Relaxed structures from a DFT study of these cases:
- bis(ethylcyclopentadienyl)ruthenium adsorbed on a full inhibitor layer of phenol (bound by phenol → C6H5O* + H*; 1.7 per nm²) on amorphous Si3N4 with 4.3 NH2 and 4.3 NH per nm²
- the reaction N-H* + Ru(EtCp)2 → N-Ru(EtCp)* + EtCpH (Ru(EtCp)2 = bis(ethylcyclopentadienyl)ruthenium) at a full inhibitor layer of phenol (bound by phenol → C6H5O* + H*; 1.7 per nm²) on amorphous Si3N4 with 4.3 NH2 and 4.3 NH per nm²
- the reaction [C6H5O]* + Ru(EtCp)2 → EtCp* + [C6H5O]Ru(EtCp) (Ru(EtCp)2 = bis(ethylcyclopentadienyl)ruthenium) at a full inhibitor layer of phenol (bound by phenol → C6H5O* + H*; 1.7 per nm²) on amorphous Si3N4 with 4.3 NH2 and 4.3 NH per nm²
- bis(ethylcyclopentadienyl)ruthenium adsorbed on a full inhibitor layer of phenol (bound by phenol → C6H5O* + H*; 1.7 per nm²), less one molecule per cell, on amorphous Si3N4 with 4.3 NH2 and 4.3 NH per nm²
- the reaction N-H* + Ru(EtCp)2 → N-Ru(EtCp)* + EtCpH (Ru(EtCp)2 = bis(ethylcyclopentadienyl)ruthenium) at a full inhibitor layer of phenol (bound by phenol → C6H5O* + H*; 1.7 per nm²), less one molecule per cell, on amorphous Si3N4 with 4.3 NH2 and 4.3 NH per nm²
- the reaction [C6H5O]* + Ru(EtCp)2 → EtCp* + [C6H5O]Ru(EtCp) (Ru(EtCp)2 = bis(ethylcyclopentadienyl)ruthenium) at a full inhibitor layer of phenol (bound by phenol → C6H5O* + H*; 1.7 per nm²), less one molecule per cell, on amorphous Si3N4 with 4.3 NH2 and 4.3 NH per nm²

They can include metastable forms and reference structures, such as a clean host or a free molecule. Learned potentials proposed many of the starting structures, and made any amorphous part.

A slab (C19H48N46O2RuSi31), relaxed in r2SCAN+rVV10 with the first 39 atoms held:
147
Lattice="10.7284 0 0 0.5929 10.8538 0 0 0 27.5" pbc="T T F"
H 2.188 4.547 6
H 5.754 2.33 6.18
H 10.494 4.261 6.169
H 3.997 7.335 6.398
H 6.981 8.052 6.417
H 3.483 2.948 6.589
H 6.258 10.457 6.727
H 5.228 4.859 6.786
Si 1.007 4.577 6.898
H 1.956 8.568 7.009
H 10.335 1.802 7.178
N 3.734 6.919 7.282
Si 5.192 1.868 7.478
N 3.711 2.662 7.536
N 8.811 6.255 7.483
H 2.967 10.382 7.474
N 5.474 0.144 7.553
H 8.732 0.884 7.605
H 11.187 8.916 7.608
N 0.959 6.191 7.706
Si 7.428 7.49 7.714
N 8.138 0.096 7.828
Si 4.791 5.75 7.882
Si 2.231 7.385 7.867
N 10.335 8.554 8.019
N 1.193 3.546 8.275
Si 10.277 6.88 8.401
N 3.258 10.443 8.433
Si 10.619 2.415 8.501
N 6.178 6.616 8.522
Si 6.697 0.455 8.707
N 6.376 2.136 8.839
Si 2.889 3.427 8.774
Si 9.291 9.658 8.783
Si 8.696 4.95 8.914
N 7.897 8.588 8.904
N 9.094 3.269 8.985
N 3.942 4.813 9.137
N 2.371 7.853 9.543
N 0.53 1.138 9.502
Si 2.244 0.788 9.606
Si 3.489 9.24 9.608
Si 7.53 3.029 9.793
N 9.794 5.979 9.792
N 7.261 4.735 9.864
N 3.047 2.251 10.032
N 4.959 8.582 10.018
Si 6.619 8.911 10.036
Si 6.433 6.191 10.218
N 7.011 10.537 10.342
N 9.521 10.669 10.276
Si 10.439 0.333 10.795
N 3.366 10.521 10.787
Si 3.95 5.001 10.854
Si 1.996 7.009 11.128
N 6.99 7.607 11.134
N 5.035 6.202 11.257
N 0.867 9.663 11.273
N 8.05 2.563 11.367
N 2.337 5.278 11.352
Si 10.054 5.756 11.448
H 1.865 9.655 11.417
Si 8.329 10.435 11.494
Si 4.737 7.862 11.631
Si 3.592 2.362 11.702
N 4.613 3.675 11.65
N 10.57 4.139 11.794
N 0.419 7.048 11.793
H 7.297 2.673 12.041
N 10.481 1.322 12.198
Si 9.548 2.788 12.243
N 3.03 7.902 12.207
Si 10.694 8.643 12.283
N 9.01 8.928 12.253
Si 4.177 10.561 12.294
N 4.505 1.116 12.435
H 5.23 3.838 12.439
Si 1.443 4.176 12.448
N 8.723 6.05 12.485
Si 7.975 7.579 12.541
N 5.158 9.199 12.642
N 2.156 2.59 12.682
N 7.224 0.329 12.954
Si 1.166 1.209 13.301
H 8.604 5.425 13.271
N 2.785 10.623 13.307
H 5.765 9.166 13.446
Si 5.828 1.142 13.521
Si 2.514 8.949 13.578
H 7.843 0.048 13.717
N 9.099 3.092 13.902
N 0.779 8.839 13.869
N 6.221 2.736 13.977
H 3.383 6.131 13.969
H 7.206 2.988 14.111
N 1.221 4.738 14.073
N 7.245 7.714 14.079
H 0.839 5.669 14.182
H 9.782 3.717 14.325
H 9.156 2.231 14.446
H 6.611 7.041 14.484
H 0.542 8.059 14.479
H 5.642 3.233 14.635
H 1.97 4.613 14.738
H 7.349 8.531 14.658
O 5.414 0.234 14.876
N 0.547 1.183 14.877
H 3.405 1.985 14.911
C 3.867 6.255 14.927
O 3.294 8.587 14.983
H 4.219 4.175 15.197
H 0.475 2.026 15.43
C 3.916 7.515 15.515
Ru 10.877 10.411 15.515
C 4.376 5.162 15.615
H 7.996 10.236 15.715
C 3.726 1.631 15.885
C 4.752 0.694 15.979
H 1.253 7 16.12
H 9.363 7.957 16.152
C 8.919 10.141 16.268
C 9.627 8.931 16.54
C 4.575 7.687 16.733
C 5.009 5.312 16.842
H 2.287 2.804 16.947
C 8.994 0.372 16.953
H 8.66 1.4 16.99
C 3.084 2.074 17.035
C 5.114 0.193 17.23
C 1.074 6.929 17.195
H 4.616 8.681 17.163
H 10.844 6.427 17.349
C 10.79 9.251 17.305
H 6.502 10.316 17.301
H 5.386 4.446 17.372
C 5.128 6.591 17.382
H 1.863 6.295 17.604
C 10.75 10.678 17.575
H 2.08 8.762 17.725
C 1.091 8.307 17.841
H 0.169 0.367 18.147
C 3.444 1.583 18.283
H 5.629 6.733 18.332
C 4.458 0.635 18.371
H 0.93 8.198 18.922
H 2.939 1.931 19.176
H 4.75 0.238 19.337

A slab (C20H52N46ORuSi31), relaxed in r2SCAN+rVV10 with the first 39 atoms held:
151
Lattice="10.7284 0 0 0.5929 10.8538 0 0 0 27.5" pbc="T T F"
H 2.188 4.547 6
H 5.754 2.33 6.18
H 10.494 4.261 6.169
H 3.997 7.335 6.398
H 6.981 8.052 6.417
H 3.483 2.948 6.589
H 6.258 10.457 6.727
H 5.228 4.859 6.786
Si 1.007 4.577 6.898
H 1.956 8.568 7.009
H 10.335 1.802 7.178
N 3.734 6.919 7.282
Si 5.192 1.868 7.478
N 3.711 2.662 7.536
N 8.811 6.255 7.483
H 2.967 10.382 7.474
N 5.474 0.144 7.553
H 8.732 0.884 7.605
H 11.187 8.916 7.608
N 0.959 6.191 7.706
Si 7.428 7.49 7.714
N 8.138 0.096 7.828
Si 4.791 5.75 7.882
Si 2.231 7.385 7.867
N 10.335 8.554 8.019
N 1.193 3.546 8.275
Si 10.277 6.88 8.401
N 3.258 10.443 8.433
Si 10.619 2.415 8.501
N 6.178 6.616 8.522
Si 6.697 0.455 8.707
N 6.376 2.136 8.839
Si 2.889 3.427 8.774
Si 9.291 9.658 8.783
Si 8.696 4.95 8.914
N 7.897 8.588 8.904
N 9.094 3.269 8.985
N 3.942 4.813 9.137
N 2.371 7.853 9.543
Si 2.242 0.792 9.618
N 0.525 1.131 9.556
Si 3.469 9.255 9.632
Si 7.534 3.031 9.789
N 9.792 5.957 9.778
N 7.257 4.732 9.866
N 3.068 2.25 10.022
N 4.958 8.616 10.025
Si 6.625 8.908 10.039
Si 6.427 6.193 10.213
N 7.048 10.539 10.338
N 9.608 10.572 10.317
Si 3.951 5.038 10.843
N 3.353 10.54 10.82
Si 10.513 0.261 10.904
Si 1.958 7.038 11.096
N 7.03 7.581 11.086
N 8.09 2.555 11.349
N 2.336 5.322 11.315
N 5.025 6.242 11.263
Si 10.024 5.74 11.433
Si 8.352 10.415 11.493
N 4.659 3.708 11.605
Si 4.676 7.899 11.627
N 0.913 9.652 11.606
Si 3.633 2.4 11.674
N 11.091 7.042 11.72
N 10.581 4.146 11.805
H 7.342 2.587 12.033
Si 9.572 2.794 12.249
N 2.997 7.96 12.156
N 10.539 1.346 12.276
N 8.906 8.911 12.317
Si 4.2 10.595 12.317
N 4.524 1.152 12.444
H 5.25 3.878 12.41
Si 1.468 4.259 12.426
Si 10.561 8.556 12.372
N 8.704 6.032 12.494
Si 7.899 7.536 12.545
N 2.215 2.696 12.645
N 5.202 9.23 12.607
N 7.297 0.409 12.924
Si 2.035 9.281 12.872
H 8.571 5.371 13.248
Si 1.26 1.365 13.307
N 2.817 10.725 13.387
Si 5.864 1.145 13.505
H 5.581 9.092 13.532
H 7.811 0.009 13.704
N 9.087 3.141 13.9
N 0.735 8.726 13.865
N 6.17 2.737 14.031
N 1.274 4.882 14.036
H 4.811 5.669 14.104
H 0.818 5.788 14.058
N 7.132 7.65 14.063
H 7.133 3.051 14.169
H 9.765 3.777 14.313
H 9.129 2.306 14.479
H 5.526 3.239 14.624
H 2.118 4.957 14.593
H 6.768 6.886 14.617
H 0.816 8.027 14.588
H 7.229 8.49 14.611
O 5.546 0.117 14.803
N 0.813 1.682 14.935
C 4.411 5.873 15.089
H 4.533 8.108 15.227
H 3.463 1.672 15.307
H 0.852 2.639 15.259
H 1.176 1.041 15.623
C 4.249 7.167 15.675
H 8.15 5.215 15.799
H 3.842 3.84 15.876
C 5.032 0.399 16.025
C 3.889 4.91 16.014
C 3.936 1.243 16.184
H 2.146 9.284 16.331
H 6.89 2.767 16.498
C 7.667 5.478 16.731
H 7.888 7.703 16.81
Ru 5.543 5.945 16.952
C 3.628 7.02 16.955
H 7.06 10 17.001
C 6.207 10.654 17.142
C 3.403 5.62 17.157
H 1.115 8.159 17.222
H 9.255 2.848 17.31
C 7.526 6.796 17.267
C 1.956 8.852 17.316
C 3.437 1.495 17.456
C 7.103 3.057 17.529
H 2.584 2.156 17.571
C 7.083 4.546 17.649
C 3.205 8.143 17.847
H 8.442 1.379 17.861
C 8.453 2.468 17.947
H 4.017 8.868 17.927
H 2.947 5.178 18.031
H 1.655 9.661 17.985
H 6.302 2.634 18.14
C 5.108 0.058 18.408
C 6.849 6.69 18.521
C 4.018 0.906 18.574
C 6.581 5.305 18.754
H 3.022 7.755 18.853
H 8.695 2.728 18.98
H 6.588 7.509 19.173
H 6.163 10.446 19.271
H 3.625 1.105 19.564
H 6.075 4.89 19.613

A slab (C20H52N46ORuSi31), relaxed in r2SCAN+rVV10 with the first 39 atoms held:
151
Lattice="10.7284 0 0 0.5929 10.8538 0 0 0 27.5" pbc="T T F"
H 2.188 4.547 6
H 5.754 2.33 6.18
H 10.494 4.261 6.169
H 3.997 7.335 6.398
H 6.981 8.052 6.417
H 3.483 2.948 6.589
H 6.258 10.457 6.727
H 5.228 4.859 6.786
Si 1.007 4.577 6.898
H 1.956 8.568 7.009
H 10.335 1.802 7.178
N 3.734 6.919 7.282
Si 5.192 1.868 7.478
N 3.711 2.662 7.536
N 8.811 6.255 7.483
H 2.967 10.382 7.474
N 5.474 0.144 7.553
H 8.732 0.884 7.605
H 11.187 8.916 7.608
N 0.959 6.191 7.706
Si 7.428 7.49 7.714
N 8.138 0.096 7.828
Si 4.791 5.75 7.882
Si 2.231 7.385 7.867
N 10.335 8.554 8.019
N 1.193 3.546 8.275
Si 10.277 6.88 8.401
N 3.258 10.443 8.433
Si 10.619 2.415 8.501
N 6.178 6.616 8.522
Si 6.697 0.455 8.707
N 6.376 2.136 8.839
Si 2.889 3.427 8.774
Si 9.291 9.658 8.783
Si 8.696 4.95 8.914
N 7.897 8.588 8.904
N 9.094 3.269 8.985
N 3.942 4.813 9.137
N 2.371 7.853 9.543
Si 2.234 0.786 9.62
N 0.514 1.127 9.565
Si 3.469 9.255 9.63
Si 7.536 3.03 9.792
N 9.803 5.949 9.778
N 7.26 4.734 9.873
N 3.068 2.242 10.007
N 4.955 8.611 10.019
Si 6.621 8.909 10.037
Si 6.422 6.193 10.21
N 7.042 10.537 10.343
N 9.594 10.551 10.339
Si 3.947 5.046 10.839
N 3.35 10.533 10.82
Si 10.502 0.253 10.916
Si 1.953 7.045 11.089
N 7.031 7.579 11.083
N 8.106 2.555 11.348
N 2.325 5.327 11.282
N 5.023 6.248 11.266
Si 10.042 5.736 11.436
Si 8.331 10.409 11.519
N 4.647 3.715 11.597
Si 4.665 7.905 11.625
N 0.908 9.643 11.607
Si 3.633 2.397 11.651
N 11.091 7.047 11.725
N 10.595 4.144 11.821
H 7.359 2.54 12.033
N 2.991 7.958 12.158
N 10.533 1.336 12.294
Si 9.584 2.792 12.258
Si 4.211 10.594 12.314
N 4.53 1.155 12.406
H 5.23 3.874 12.412
Si 1.496 4.253 12.409
Si 10.555 8.554 12.388
N 8.89 8.901 12.375
N 8.746 6.045 12.513
Si 7.88 7.516 12.543
N 2.212 2.681 12.609
N 5.199 9.223 12.613
N 7.255 0.417 12.939
Si 2.035 9.287 12.874
H 8.44 5.301 13.124
Si 1.269 1.362 13.305
N 2.825 10.728 13.379
Si 5.833 1.185 13.508
H 5.663 9.089 13.505
H 7.785 0.07 13.733
N 9.081 3.127 13.903
N 0.737 8.744 13.866
N 6.142 2.797 13.991
N 1.436 4.896 14.017
N 6.979 7.548 14.023
H 1.235 5.888 14.077
H 7.108 3.084 14.16
H 6.32 6.789 14.157
H 9.678 3.824 14.34
H 9.112 2.305 14.499
H 5.503 3.232 14.643
H 2.24 4.687 14.595
H 0.716 8.177 14.7
O 5.392 0.252 14.821
N 0.854 1.662 14.947
H 7.555 7.623 14.858
H 9.042 9.537 14.86
H 9.683 5.996 15.053
H 0.646 2.62 15.197
H 1.55 1.305 15.591
H 3.701 10.329 15.732
C 9.017 9.636 15.935
C 4.888 0.617 16.03
C 9.782 6.084 16.126
C 3.654 0.102 16.427
H 1.216 6.609 16.392
H 11.12 10.217 16.387
H 6.901 9.142 16.46
H 6.601 1.772 16.608
C 10.977 6.42 16.833
C 7.897 9.393 16.788
C 10.139 9.962 16.756
C 5.62 1.422 16.904
H 7.722 5.611 16.876
C 8.744 5.887 17.09
Ru 9.459 7.94 17.226
C 3.146 0.415 17.682
H 2.186 0.01 17.984
C 8.316 9.56 18.146
C 9.706 9.914 18.116
C 5.097 1.731 18.154
C 10.689 6.443 18.236
H 2.684 7.249 18.175
C 9.304 6.106 18.386
H 5.559 8.988 18.432
C 3.859 1.237 18.549
H 1.654 8.602 18.637
H 5.673 2.355 18.829
H 6.521 7.577 18.895
C 2.062 7.649 18.978
H 10.313 10.118 18.987
C 6.228 8.586 19.195
H 8.78 6.025 19.328
C 0.936 6.69 19.345
C 7.455 9.473 19.367
H 3.459 1.48 19.526
H 7.127 10.486 19.631
H 1.366 5.73 19.657
H 2.714 7.835 19.833
H 5.663 8.521 20.125
H 0.388 7.074 20.21
H 8.065 9.118 20.203

A slab (C20H52N46ORuSi31), relaxed in r2SCAN+rVV10 with the first 39 atoms held:
151
Lattice="10.7284 0 0 0.5929 10.8538 0 0 0 27.5" pbc="T T F"
H 2.188 4.547 6
H 5.754 2.33 6.18
H 10.494 4.261 6.169
H 3.997 7.335 6.398
H 6.981 8.052 6.417
H 3.483 2.948 6.589
H 6.258 10.457 6.727
H 5.228 4.859 6.786
Si 1.007 4.577 6.898
H 1.956 8.568 7.009
H 10.335 1.802 7.178
N 3.734 6.919 7.282
Si 5.192 1.868 7.478
N 3.711 2.662 7.536
N 8.811 6.255 7.483
H 2.967 10.382 7.474
N 5.474 0.144 7.553
H 8.732 0.884 7.605
H 11.187 8.916 7.608
N 0.959 6.191 7.706
Si 7.428 7.49 7.714
N 8.138 0.096 7.828
Si 4.791 5.75 7.882
Si 2.231 7.385 7.867
N 10.335 8.554 8.019
N 1.193 3.546 8.275
Si 10.277 6.88 8.401
N 3.258 10.443 8.433
Si 10.619 2.415 8.501
N 6.178 6.616 8.522
Si 6.697 0.455 8.707
N 6.376 2.136 8.839
Si 2.889 3.427 8.774
Si 9.291 9.658 8.783
Si 8.696 4.95 8.914
N 7.897 8.588 8.904
N 9.094 3.269 8.985
N 3.942 4.813 9.137
N 2.371 7.853 9.543
Si 2.24 0.792 9.619
N 0.523 1.134 9.563
Si 3.469 9.255 9.631
Si 7.534 3.03 9.788
N 9.795 5.956 9.779
N 7.258 4.731 9.867
N 3.073 2.248 10.018
N 4.957 8.617 10.027
Si 6.625 8.907 10.04
Si 6.428 6.192 10.213
N 7.046 10.538 10.338
N 9.606 10.572 10.321
Si 3.953 5.039 10.842
N 3.349 10.538 10.817
Si 10.511 0.262 10.911
Si 1.956 7.039 11.097
N 7.035 7.579 11.081
N 8.095 2.543 11.343
N 2.337 5.323 11.314
N 5.025 6.243 11.262
Si 10.021 5.739 11.436
Si 8.348 10.418 11.496
N 4.669 3.708 11.599
Si 4.673 7.897 11.626
N 0.908 9.649 11.606
Si 3.643 2.4 11.668
N 11.089 7.04 11.727
N 10.58 4.144 11.811
H 7.345 2.547 12.024
N 2.995 7.958 12.159
N 10.543 1.341 12.295
Si 9.572 2.791 12.251
N 8.899 8.913 12.327
Si 4.199 10.592 12.31
N 4.526 1.146 12.431
H 5.239 3.885 12.419
Si 1.471 4.26 12.425
Si 10.555 8.556 12.374
N 8.701 6.03 12.495
Si 7.892 7.533 12.548
N 2.226 2.703 12.635
N 5.206 9.228 12.603
N 7.293 0.417 12.93
Si 2.032 9.283 12.869
H 8.566 5.364 13.244
Si 1.288 1.378 13.308
N 2.819 10.723 13.38
Si 5.846 1.131 13.518
H 5.535 9.093 13.546
H 8.376 10.836 13.706
N 9.052 3.16 13.889
N 0.731 8.736 13.869
N 1.281 4.881 14.038
N 6.124 2.714 14.081
H 4.744 5.475 14.146
H 0.854 5.801 14.064
N 7.12 7.622 14.063
H 7.071 3.079 14.181
H 9.749 3.752 14.334
H 8.978 2.329 14.468
H 2.122 4.919 14.603
H 6.76 6.847 14.604
H 0.811 8.035 14.591
H 7.147 8.47 14.607
H 5.475 3.182 14.698
O 5.502 0.079 14.781
N 1.001 1.779 14.947
C 4.377 5.746 15.128
H 4.519 7.982 15.105
H 0.787 2.74 15.179
H 0.54 1.118 15.554
H 3.3 1.33 15.599
C 4.245 7.077 15.628
H 8.204 5.284 15.787
C 5.14 0.312 16.071
H 3.783 3.776 16.056
C 3.865 4.853 16.128
H 2.111 9.261 16.276
C 3.965 0.989 16.386
H 7.102 2.805 16.467
C 7.713 5.528 16.719
H 7.864 7.759 16.806
H 7.46 10.143 16.819
C 3.662 7.027 16.932
Ru 5.566 5.928 16.956
C 6.546 10.662 17.086
C 3.423 5.647 17.233
C 7.535 6.838 17.261
H 1.173 8.172 17.31
C 2.006 8.88 17.294
H 9.401 2.956 17.481
C 7.23 3.091 17.514
C 7.163 4.577 17.636
C 3.621 1.171 17.721
H 4.117 8.949 17.708
C 3.306 8.218 17.762
H 8.587 1.447 17.93
H 1.75 9.723 17.94
H 2.702 1.697 17.958
C 8.557 2.534 18.035
H 6.396 2.642 18.059
H 2.98 5.272 18.144
C 6.188 10.846 18.415
C 6.871 6.708 18.518
C 4.43 0.68 18.741
C 6.645 5.315 18.748
H 3.22 7.914 18.81
H 8.699 2.778 19.091
H 6.592 7.519 19.175
H 6.83 10.459 19.199
H 6.165 4.88 19.614
H 4.152 0.823 19.778

A slab (C20H52N46ORuSi31), relaxed in r2SCAN+rVV10 with the first 39 atoms held:
151
Lattice="10.7284 0 0 0.5929 10.8538 0 0 0 27.5" pbc="T T F"
H 2.188 4.547 6
H 5.754 2.33 6.18
H 10.494 4.261 6.169
H 3.997 7.335 6.398
H 6.981 8.052 6.417
H 3.483 2.948 6.589
H 6.258 10.457 6.727
H 5.228 4.859 6.786
Si 1.007 4.577 6.898
H 1.956 8.568 7.009
H 10.335 1.802 7.178
N 3.734 6.919 7.282
Si 5.192 1.868 7.478
N 3.711 2.662 7.536
N 8.811 6.255 7.483
H 2.967 10.382 7.474
N 5.474 0.144 7.553
H 8.732 0.884 7.605
H 11.187 8.916 7.608
N 0.959 6.191 7.706
Si 7.428 7.49 7.714
N 8.138 0.096 7.828
Si 4.791 5.75 7.882
Si 2.231 7.385 7.867
N 10.335 8.554 8.019
N 1.193 3.546 8.275
Si 10.277 6.88 8.401
N 3.258 10.443 8.433
Si 10.619 2.415 8.501
N 6.178 6.616 8.522
Si 6.697 0.455 8.707
N 6.376 2.136 8.839
Si 2.889 3.427 8.774
Si 9.291 9.658 8.783
Si 8.696 4.95 8.914
N 7.897 8.588 8.904
N 9.094 3.269 8.985
N 3.942 4.813 9.137
N 2.371 7.853 9.543
Si 2.242 0.789 9.617
N 0.527 1.132 9.552
Si 3.47 9.256 9.634
Si 7.537 3.029 9.793
N 9.783 5.964 9.789
N 7.256 4.733 9.869
N 3.062 2.246 10.015
N 4.96 8.622 10.022
Si 6.625 8.913 10.04
Si 6.425 6.195 10.218
N 7.05 10.542 10.337
N 9.607 10.587 10.305
Si 3.945 5.041 10.836
N 3.362 10.54 10.821
Si 10.51 0.267 10.893
Si 1.963 7.035 11.092
N 6.992 7.596 11.118
N 2.329 5.319 11.298
N 5.018 6.24 11.256
N 8.09 2.565 11.36
Si 10.01 5.755 11.453
Si 8.36 10.408 11.485
N 4.63 3.711 11.594
Si 4.703 7.903 11.624
N 0.918 9.655 11.581
Si 3.625 2.395 11.663
N 11.102 7.038 11.731
N 10.578 4.168 11.848
H 7.342 2.687 12.04
N 3.006 7.961 12.148
N 10.529 1.347 12.268
Si 9.571 2.799 12.26
H 5.362 3.811 12.286
Si 10.568 8.559 12.349
N 8.921 8.901 12.268
Si 4.211 10.599 12.323
N 4.534 1.158 12.429
Si 1.482 4.262 12.426
N 8.683 6.054 12.516
N 2.204 2.687 12.63
Si 7.873 7.56 12.589
N 5.192 9.23 12.639
Si 2.041 9.293 12.844
N 7.288 0.365 12.927
Si 1.249 1.361 13.294
H 8.603 5.446 13.32
N 2.816 10.734 13.376
Si 5.902 1.208 13.453
H 5.622 9.084 13.545
H 8.395 10.84 13.715
N 6.243 2.846 13.775
H 5.094 5.342 13.76
N 0.742 8.747 13.847
N 9.101 3.111 13.92
N 1.411 4.891 14.05
H 7.188 3.117 14.069
H 1.077 5.849 14.093
N 7.222 7.82 14.152
H 5.526 3.355 14.268
H 9.708 3.815 14.331
H 7.542 8.749 14.406
H 9.208 2.286 14.504
H 2.292 4.849 14.552
H 3.927 7.614 14.556
H 0.81 8.036 14.56
C 4.985 5.658 14.786
O 5.589 0.437 14.914
N 0.79 1.65 14.929
H 3.35 1.797 15.141
C 4.362 6.875 15.213
H 0.795 2.609 15.253
H 9.118 8.969 15.371
H 1.24 1.046 15.6
Ru 6.396 6.97 15.767
C 5.188 1.134 16.016
C 3.97 1.809 16.028
H 6.011 4.076 16.04
C 5.469 5.008 15.973
H 2.767 9.223 16.02
H 4.464 9.654 16.215
H 10.637 4.607 16.349
H 10.618 7.038 16.303
C 9.004 8.648 16.414
C 9.627 7.307 16.647
C 4.415 6.957 16.653
C 3.57 9.333 16.752
C 7.585 8.456 16.912
H 9.519 9.421 17.005
H 6.969 0.66 17.105
C 6.009 1.162 17.141
C 5.062 5.773 17.097
C 3.56 2.478 17.174
H 2.61 3.003 17.172
H 6.987 9.304 17.225
H 8.267 4.433 17.251
C 8.787 6.482 17.309
C 10.415 4.537 17.417
H 3.286 10.133 17.439
C 3.829 8.036 17.506
C 7.528 7.201 17.575
H 10.508 3.491 17.714
C 9.023 5.068 17.731
H 0.454 5.11 17.946
H 2.891 7.665 17.94
H 5.283 5.525 18.124
C 5.589 1.834 18.284
C 4.361 2.486 18.311
H 4.5 8.217 18.353
H 6.939 6.992 18.459
H 8.825 4.985 18.807
H 6.23 1.847 19.158
H 4.037 3.005 19.204

A slab (C13H42N46ORuSi31), relaxed in r2SCAN+rVV10 with the first 39 atoms held:
134
Lattice="10.7284 0 0 0.5929 10.8538 0 0 0 27.5" pbc="T T F"
H 2.188 4.547 6
H 5.754 2.33 6.18
H 10.494 4.261 6.169
H 3.997 7.335 6.398
H 6.981 8.052 6.417
H 3.483 2.948 6.589
H 6.258 10.457 6.727
H 5.228 4.859 6.786
Si 1.007 4.577 6.898
H 1.956 8.568 7.009
H 10.335 1.802 7.178
N 3.734 6.919 7.282
Si 5.192 1.868 7.478
N 3.711 2.662 7.536
N 8.811 6.255 7.483
H 2.967 10.382 7.474
N 5.474 0.144 7.553
H 8.732 0.884 7.605
H 11.187 8.916 7.608
N 0.959 6.191 7.706
Si 7.428 7.49 7.714
N 8.138 0.096 7.828
Si 4.791 5.75 7.882
Si 2.231 7.385 7.867
N 10.335 8.554 8.019
N 1.193 3.546 8.275
Si 10.277 6.88 8.401
N 3.258 10.443 8.433
Si 10.619 2.415 8.501
N 6.178 6.616 8.522
Si 6.697 0.455 8.707
N 6.376 2.136 8.839
Si 2.889 3.427 8.774
Si 9.291 9.658 8.783
Si 8.696 4.95 8.914
N 7.897 8.588 8.904
N 9.094 3.269 8.985
N 3.942 4.813 9.137
N 2.371 7.853 9.543
N 0.523 1.123 9.547
Si 2.24 0.792 9.616
Si 3.474 9.255 9.636
Si 7.534 3.028 9.79
N 9.788 5.964 9.775
N 7.258 4.73 9.867
N 3.059 2.252 10.022
N 4.96 8.616 10.047
Si 6.629 8.906 10.042
Si 6.431 6.192 10.213
N 7.051 10.537 10.34
N 9.609 10.561 10.318
Si 3.954 5.042 10.848
N 3.358 10.543 10.819
Si 10.515 0.253 10.896
Si 1.962 7.04 11.1
N 7.04 7.576 11.081
N 8.085 2.542 11.347
N 2.343 5.325 11.335
N 5.036 6.24 11.282
Si 10.028 5.734 11.423
Si 8.355 10.408 11.5
N 4.659 3.708 11.59
N 0.917 9.646 11.601
Si 3.633 2.405 11.669
N 11.097 7.034 11.725
Si 4.684 7.902 11.652
N 10.582 4.133 11.76
H 7.341 2.644 12.033
Si 9.575 2.787 12.23
N 3 7.964 12.16
N 10.547 1.342 12.258
N 8.915 8.9 12.322
Si 4.214 10.606 12.313
N 4.535 1.164 12.434
H 5.277 3.874 12.376
Si 1.452 4.248 12.417
Si 10.567 8.55 12.372
N 8.708 6.02 12.484
Si 7.899 7.526 12.546
N 5.215 9.241 12.629
N 2.218 2.699 12.653
N 7.296 0.38 12.936
Si 2.041 9.291 12.866
Si 1.255 1.36 13.301
H 8.642 5.419 13.295
N 2.826 10.732 13.38
Si 5.893 1.194 13.481
H 5.468 9.083 13.596
H 8.356 10.792 13.721
N 6.254 2.804 13.886
N 9.12 3.126 13.883
N 0.748 8.731 13.863
N 1.153 4.834 14.028
H 7.221 3.072 14.091
H 0.691 5.735 14.063
N 7.095 7.56 14.065
H 9.783 3.779 14.294
H 5.604 3.387 14.395
H 9.158 2.292 14.462
H 2.979 6.733 14.501
H 0.81 8.05 14.604
H 7.275 8.419 14.579
H 1.908 4.839 14.696
Ru 5.762 6.289 14.681
H 3.736 4.158 14.834
O 5.555 0.306 14.868
N 0.79 1.624 14.932
H 3.398 1.789 15.175
C 3.719 6.372 15.2
H 0.713 2.572 15.269
C 4.12 5.012 15.377
H 4.048 9.161 15.368
H 1.245 1.03 15.609
C 5.115 0.845 16.038
C 3.953 1.609 16.088
C 4.522 7.205 16.065
C 5.201 4.979 16.3
C 4.365 8.668 16.292
H 5.732 4.093 16.619
H 5.336 9.093 16.556
C 5.456 6.328 16.733
H 6.741 0.005 17.148
H 2.358 8.623 17.127
C 5.834 0.596 17.206
C 3.51 2.117 17.304
H 2.609 2.721 17.331
C 3.354 8.978 17.398
H 6.2 6.633 17.455
H 3.301 10.055 17.569
H 3.639 8.498 18.337
C 5.379 1.102 18.417
C 4.216 1.865 18.473
H 5.941 0.903 19.322
H 3.868 2.26 19.419
